At the LC-ωPBE-D3(BJ)/SMD//B3LYP-D4 level, silicon–oxygen bond rupture by the combined action of HF and HCl in water for the Si(OSiH₃)(CH₃)₂–OSiH₃ cluster representing a low-k organosilicate (alternative to the most favorable pathway found, direct with no intermediate adduct, 3 additional explicit H₂O, 1 M preformed etchant complex) (remark: this method missed its lab check) shows an effective activation Gibbs energy at 25 °C (maximum rise above the lowest preceding minimum, reactants included) of 81.6 kJ mol⁻¹.
At the r²SCAN-D4/SMD//B3LYP-D4 level, cleavage of the Si–C bond in Si(CH₃)(OH)₂-CH₃, a molecular model of low-k organosilicate glass, by the F⁻ ion in water (3 extra explicit water molecules, etchant 1 M, non-lowest alternative pathway, dissociative route) (remark: this method missed its lab check; rough, as a constrained structure stands in for a saddle) shows an effective activation Gibbs energy at 25 °C (maximum rise above the lowest preceding minimum, reactants included) of 180.4 kJ mol⁻¹.
At the ωB97M-V/C-PCM//B3LYP-D4 level, silicon native-oxide cluster Si(OSiH₃)₂(SiH₃)-H: Si-H cleavage by aqueous OH⁻ with N(CH₃)₄⁺ (3 extra explicit H2O, [preassociated etchant] = 1 M, associative alternative to the lowest-energy path found) (remark: this method missed its lab check) shows an effective activation Gibbs energy at 25 °C (maximum rise above the lowest preceding minimum, reactants included) of 28.0 kJ mol⁻¹.
According to PBE0-D3(BJ)/SMD//B3LYP-D4, the aqueous cleavage of the Si-N bond of SiF3-NHBH2 (a cluster model of SiBN) by HF with H3O⁺ (3 further explicit waters, etchant at 1 mol/L, its parts already together, associative path) (remark: this method missed its lab check; ωB97M-V's Si-N barriers are far below those from measured etch rates) has an effective activation Gibbs energy at 25 °C (maximum rise above the lowest preceding minimum, reactants included) of 59.8 kJ mol⁻¹ and a log10 of the per-bond transition state theory rate in s⁻¹ at 25 °C with 1 M preformed etchant complex of 2.3.
At the LC-ωPBE-D3(BJ)/SMD//B3LYP-D4 level, the aqueous Ga–P oxidation reaction between Cl₂ and the Ga(OH)₂(H₂O)–PH₂ molecular cluster model of GaP (microsolvated by 3 additional H2O, c(etchant) = 1 mol/L, oxidation in multiple steps) (remark: this method missed its lab check; rough, as its top isn't a saddle; the metal has fewer neighbors than in many solids, so may react far more easily than its film; the metal may hold too few waters; ωB97M-V's barriers on metals are below measured ones) shows an effective activation Gibbs energy at 25 °C (maximum rise above the lowest preceding minimum, reactants included) of 6.4 kJ mol⁻¹ and a base-10 logarithm of the per-bond Eyring rate in s⁻¹ at 25 °C and an etchant concentration of 1 mol L⁻¹ of 11.7.
At the r²SCAN-D4/SMD//B3LYP-D4 level, the aqueous cleavage of the Si-O bond of Si(OSiH3)(OH)2-OSiH3 (a cluster model of SiO2) by water (6 further explicit waters, in pure water, an alternative to the lowest path found, associative path) (remark: this method missed its lab check) shows an effective activation Gibbs energy at 25 °C (maximum rise above the lowest preceding minimum, reactants included) of 64.8 kJ mol⁻¹.
According to PBE0-D3(BJ)/SMD//B3LYP-D4, the aqueous oxidation of the Si-Si bond of SiH2(NH2)-SiH3 (a cluster model of silicon-rich nitride) by H2O2 (extra explicit H2O: 3, etchant: 1 mol/L, path: alternative to lowest found, mechanism: multistep oxidation) (remark: this method missed its lab check; rough, as a constrained structure stands in for a saddle) has an effective activation Gibbs energy at 25 °C (maximum rise above the lowest preceding minimum, reactants included) of 65.0 kJ mol⁻¹.
According to LC-ωPBE-D3(BJ)/SMD//B3LYP-D4, the Si(GeH₃)₃-H + H₂O₂ reaction (aqueous Si-H oxidation, cluster model of SiGe) (concerted oxidation pathway, an alternative to the lowest one located, 3 additional explicit waters, etchant concentration 1 mol/L) (remark: this method missed its lab check) has an effective activation Gibbs energy at 25 °C (maximum rise above the lowest preceding minimum, reactants included) of 170.9 kJ mol⁻¹.
At the ωB97M-V/C-PCM//B3LYP-D4 level, the cleavage of the Ge-O bond in GeF₃-OSi(OH)₃ (a model cluster for Ge silicate) by aqueous H₃PO₄ (3 extra explicit H2O, [etchant] = 1 M, associative pathway) (remark: this method missed its lab check) shows an effective activation Gibbs energy at 25 °C (maximum rise above the lowest preceding minimum, reactants included) of 65.7 kJ mol⁻¹ and a base-10 logarithm of the per-bond Eyring rate in s⁻¹ at 25 °C and an etchant concentration of 1 mol L⁻¹ of 1.3.
At the PBE0-D3(BJ)/SMD//B3LYP-D4 level, the aqueous reaction of water with the In₂O₃ model cluster In(OH)₂(H₂O)-OIn(OH)₂(H₂O) that breaks the In–O bond (hydrolysis in pure water, 3 additional explicit water molecules) (remark: this method missed its lab check; the metal has fewer neighbors than in many solids, so may react far more easily than its film; the metal may hold too few waters; ωB97M-V's barriers on metals are below measured ones; forms with a further bridge, which can be much lower, were left out) shows an effective activation Gibbs energy at 25 °C (maximum rise above the lowest preceding minimum, reactants included) of 25.1 kJ mol⁻¹ and a log10(k_Eyring/s⁻¹) per bond at 25 °C in pure water of 8.4.
At the LC-ωPBE-D3(BJ)/SMD//B3LYP-D4 level, H₃O⁺-assisted hydrolysis of Si(OH)F₂–OSiH₃ (a cluster mimicking SiO₂) at the Si–O bond in water (no additional explicit waters, 1 M etchant, associative pathway) (remark: this method missed its lab check; with so few waters the barrier may be far off) shows an effective activation Gibbs energy at 25 °C (maximum rise above the lowest preceding minimum, reactants included) of 98.0 kJ mol⁻¹ and a base-10 logarithm of the per-bond Eyring rate in s⁻¹ at 25 °C and an etchant concentration of 1 mol L⁻¹ of -4.4.
According to ωB97M-V/SMD//B3LYP-D4, the aqueous cleavage of the Si-Si bond of SiF-Si at a corner of a ten-atom cage cut from silicon and capped with H, as on a (111) face (a cluster model of silicon) by acid hydrolysis with H3O⁺ (3 further explicit waters, etchant at 1 mol/L, a second alternative to the lowest path found, associative path) (remark: this method missed its lab check; a structure keeps a stray imaginary mode; probably too high, as the hydronium must stay beside the bond) has an effective activation Gibbs energy at 25 °C (maximum rise above the lowest preceding minimum, reactants included) of 168.0 kJ mol⁻¹.
At the ωB97M-V/C-PCM//B3LYP-D4 level, the aqueous oxidation of the Si-Si bond of SiH(SiH3)2-SiH3 (a cluster model of silicon) by HO2⁻ (2 further explicit waters, etchant at 1 mol/L, an alternative to the lowest path found, multistep oxidation) (remark: this method missed its lab check) shows an effective activation Gibbs energy at 25 °C (maximum rise above the lowest preceding minimum, reactants included) of 50.5 kJ mol⁻¹.
At the DLPNO-CCSD(T)/CBS//B3LYP-D4 plus ωB97M-V/SMD solvation level, aqueous Si-O scission with H₃PO₄ as the etching species (Si(OH)F₂-OSiH₃ cluster for SiO₂) (no additional explicit waters, 1 M etchant, associative pathway) (remark: this method missed its lab check) shows an effective activation Gibbs energy at 25 °C (maximum rise above the lowest preceding minimum, reactants included) of 62.8 kJ mol⁻¹ and a base-10 logarithm of the per-bond Eyring rate in s⁻¹ at 25 °C and an etchant concentration of 1 mol L⁻¹ of 1.8.
At the PBE0-D3(BJ)/SMD//B3LYP-D4 level, the Si–N bond-breaking reaction between H₃PO₄ and SiF₃-NHSiH₃ (silicon nitride in the cluster approximation) under aqueous conditions (6 added explicit waters, c(etchant) = 1 mol/L, associative path instead of the lowest path located) (remark: this method missed its lab check; rough, as a constrained structure stands in for a saddle; ωB97M-V's Si-N barriers are far below those from measured etch rates) shows an effective activation Gibbs energy at 25 °C (maximum rise above the lowest preceding minimum, reactants included) of 41.2 kJ mol⁻¹.
At the PBE0-D3(BJ)/SMD//B3LYP-D4 level, HF₂⁻-mediated Si–Ge bond scission in the SiGe model cluster Si(OH)F₂-GeH₃ in water (3 extra explicit H2O, [etchant] = 1 M, associative pathway) (remark: this method missed its lab check; ωB97M-V's barriers for Ge and SiGe are far above those from measured etch rates) shows an effective activation Gibbs energy at 25 °C (maximum rise above the lowest preceding minimum, reactants included) of 41.8 kJ mol⁻¹ and a base-10 logarithm of the per-bond Eyring rate in s⁻¹ at 25 °C and an etchant concentration of 1 mol L⁻¹ of 5.5.
At the r²SCAN-D4/SMD//B3LYP-D4 level, the attack of HF₂⁻, accompanied by NH₄⁺, that cleaves the Si–Ge bond of SiH₃-GeH₃ (a molecular model of SiGe) in water (reactants plus 3 explicit H2O, preformed etchant complex conc. 1 M, associative mechanism) (remark: this method missed its lab check; rough, as its top isn't a saddle; ωB97M-V's barriers for Ge and SiGe are far above those from measured etch rates) shows an effective activation Gibbs energy at 25 °C (maximum rise above the lowest preceding minimum, reactants included) of 83.3 kJ mol⁻¹ and a log10 of the per-bond transition state theory rate in s⁻¹ at 25 °C with 1 M preformed etchant complex of -1.8.
According to LC-ωPBE-D3(BJ)/SMD//B3LYP-D4, Si–H cleavage through NH₃-assisted water attack on SiH₃-H in aqueous solution (3 added explicit waters, c(etchant) = 1 mol/L, associative path instead of the lowest path located) (remark: this method missed its lab check) has an effective activation Gibbs energy at 25 °C (maximum rise above the lowest preceding minimum, reactants included) of 92.0 kJ mol⁻¹.
At the PBE0-D3(BJ)/SMD//B3LYP-D4 level, the wet-etch step in which aqueous F⁻ breaks the Ga-O bond of the Ga₂O₃ cluster model GaF₂(H₂O)-OGa(OH)₂(H₂O) (3 additional explicit water molecules, 1 M etchant, pathway in which the metal first binds the incoming group) (remark: this method missed its lab check; the metal has fewer neighbors than in many solids, so may react far more easily than its film; the metal may hold too few waters; ωB97M-V's barriers on metals are below measured ones; forms with a further bridge, which can be much lower, were left out) shows an effective activation Gibbs energy at 25 °C (maximum rise above the lowest preceding minimum, reactants included) of 28.0 kJ mol⁻¹ and a base-10 logarithm of the per-bond Eyring rate in s⁻¹ at 25 °C and an etchant concentration of 1 mol L⁻¹ of 7.9.
At the LC-ωPBE-D3(BJ)/SMD//B3LYP-D4 level, the aqueous-phase reaction of OH⁻ and N(CH₃)₄⁺ with the silicon cluster model Si(SiH₃)₃-SiH₃ that breaks the Si–Si bond (reactants plus 3 explicit H2O, preformed etchant complex conc. 1 M, associative mechanism) (remark: this method missed its lab check) shows an effective activation Gibbs energy at 25 °C (maximum rise above the lowest preceding minimum, reactants included) of 77.9 kJ mol⁻¹ and a log10 of the per-bond transition state theory rate in s⁻¹ at 25 °C with 1 M preformed etchant complex of -0.9.
According to r²SCAN-D4/SMD//B3LYP-D4, the aqueous cleavage of the Si-N bond of Si(NH2)(OH)2-NHSiH3 (a cluster model of silicon nitride) by water (helped by NH3) (3 further explicit waters, etchant at 1 mol/L, associative path) (remark: this method missed its lab check; ωB97M-V's Si-N barriers are far below those from measured etch rates) has an effective activation Gibbs energy at 25 °C (maximum rise above the lowest preceding minimum, reactants included) of 41.1 kJ mol⁻¹ and a base-10 logarithm of the per-bond Eyring rate in s⁻¹ at 25 °C and an etchant concentration of 1 mol L⁻¹ of 5.6.
According to DLPNO-CCSD(T)/CBS//B3LYP-D4 plus ωB97M-V/SMD solvation, the aqueous reaction Si(OH)₃-CH₃ + H2O (Si–C cleavage, low-k organosilicate cluster model) (2 further explicit waters, in pure water, an alternative to the lowest path found, dissociative path) (remark: this method missed its lab check; rough, as a constrained structure stands in for a saddle) has an effective activation Gibbs energy at 25 °C (maximum rise above the lowest preceding minimum, reactants included) of 230.5 kJ mol⁻¹.
According to LC-ωPBE-D3(BJ)/SMD//B3LYP-D4, NH₂O⁻-induced rupture of the Si–C bond of SiF₃-CH₂SiH₃ (a molecular model of SiC or SiCO) in aqueous media (3 extra explicit H2O, [etchant] = 1 M, associative pathway) (remark: this method missed its lab check) has a maximum Gibbs energy rise from the reactants or any on- or off-path minimum to a later transition state at 25 °C of 133.3 kJ mol⁻¹ and a base-10 logarithm of the per-bond Eyring rate in s⁻¹ at 25 °C and an etchant concentration of 1 mol L⁻¹ of -10.6.
According to ωB97M-V/C-PCM//B3LYP-D4, the aqueous cleavage of the Si-H bond of Si(OH)-H on an edge of a ten-atom cage cut from silicon and capped with H, as on a (100) face (a cluster model of silicon) by NH2O⁻ (3 further explicit waters, etchant at 1 mol/L, associative path) (remark: this method missed its lab check) has an effective activation Gibbs energy at 25 °C (maximum rise above the lowest preceding minimum, reactants included) of 53.9 kJ mol⁻¹ and a base-10 logarithm of the per-bond Eyring rate in s⁻¹ at 25 °C and an etchant concentration of 1 mol L⁻¹ of 3.4.